Computed values

DFT (r2SCAN) gives La2YCu2 (space group No. 127) a calculated band gap of 0.00 eV.
hybrid DFT (HSE06) predicts that V2MoSe2S4 (space group P3m1) has a calculated band gap of 0.00 eV.
hybrid DFT (HSE06) gives Ba8H2As4O (space group I4/mmm) a calculated band gap of 1.22 eV.
hybrid DFT (HSE06) predicts that NdSbOSe2 (space group P4/nmm) (remark: 4f levels left out) has a calculated band gap of 0.07 eV.
DFT (r2SCAN) predicts that La5Ga2Ge5 (space group No. 12) has a calculated band gap of 0.00 eV.
DFT (r2SCAN) predicts that MgTi4GaC2 (space group No. 187) has a calculated band gap of 0.00 eV.
hybrid DFT (HSE06) predicts that tetragonal Ruddlesden-Popper Sr3Hf2O7 has a calculated band gap of 5.27 eV.
hybrid DFT (HSE06) predicts that NiThI (space group C2/m) has a calculated band gap of 0.00 eV.
r2SCAN+rVV10 predicts that NBrCl (space group No. 2) has a calculated band gap of 2.04 eV.
hybrid DFT (HSE06) predicts that K2TiO2S (space group No. 15) has a calculated band gap of 3.84 eV.
hybrid DFT (HSE06) gives Tl3Mg2USe6 (space group No. 12) a calculated band gap of 1.58 eV.
hybrid DFT (HSE06) gives KCoFe2Br8 (space group No. 1) a calculated band gap of 1.46 eV.
hybrid DFT (HSE06) predicts that Cs3Tl3PbBr8 (space group No. 166) has a calculated band gap of 3.95 eV.
hybrid DFT (HSE06) gives Sr2S (space group P4/nmm) a calculated band gap of 0.00 eV.
DFT (r2SCAN) predicts that K2SrTiO4 (space group No. 31) has a calculated band gap of 3.90 eV.
GW (G0W0@r2SCAN) predicts that Cs2PtSb2 (space group No. 63) has a calculated band gap of 1.40 eV.
r2SCAN+rVV10 predicts that BaSr2Pd (space group No. 63) has a calculated band gap of 0.00 eV.
DFT (r2SCAN) predicts that SrY(BO3)2 (space group No. 15) has a calculated band gap of 0.00 eV.
DFT (r2SCAN) predicts that CaCuZn (space group No. 12) has a calculated band gap of 0.00 eV.
hybrid DFT (HSE06) gives PbCl2-type ThS2 (space group Pnma) a calculated band gap of 1.84 eV.
r2SCAN+U gives Tl2UI4Br2 (space group C2/m) a calculated band gap of 1.51 eV.
DFT (r2SCAN) predicts that Y3Mg2Pd3In (space group Amm2) has a calculated band gap of 0.00 eV.
hybrid DFT (HSE06) predicts that Bi2TeSCl2 (space group No. 156) has a calculated band gap of 1.58 eV.
hybrid DFT (HSE06) gives RaPoO3 (space group P21/m) a calculated band gap of 2.88 eV.